First-principles data

## amorphous InGaZnO4 of low density (5.24 g/cm³), O atom (bonded to 2 In, 1 Ga and 1 Zn; to 1 In, 1 Ga and 1 Zn without the defect; 3.41 Å from the defect) at an O vacancy (charge 0; the missing O was bonded to 2 Ga and 1 Zn; nearest metals Zn at 1.4 Å, Ga at 1.7 Å, Ga at 2.8 Å, Ga at 3.6 Å and In at 3.7 Å)
r²SCAN results
remark: not checked against measurements; a learned potential made the glass; with the core hole its sign may differ
initial-state oxygen 1s core-electron binding energy minus its mean value in the film without defects: 0.29 eV
O 1s binding energy shift without final-state effects, relative to the same atom in the absence of the defect: 0.29 eV

## amorphous indium gallium zinc oxide with an atomic ratio of In:Ga:Zn = 1:1:2, O atom (bonded to 1 In, 1 Ga and 1 Zn; 3.14 Å from the defect) at interstitial H (charge -1; as a hydroxyl; nearest metals Zn at 2.3 Å, In at 2.5 Å, In at 2.8 Å, Zn at 2.8 Å and Ga at 3.1 Å)
r²SCAN results
remark: not checked against measurements; a learned potential made the glass; it may ionize in a larger cell; metals trap two of the electrons, and in HSE06 such forms are almost never as stable as charge +1; includes a lasting rearrangement of the glass; without the cell's charged background, about 0.2 eV higher per unit of positive charge; with the core hole its sign may differ
initial-state oxygen 1s core-electron binding energy minus its mean value in the film without defects: -0.14 eV
O 1s binding energy shift without final-state effects, relative to the same atom in the absence of the defect: 0.03 eV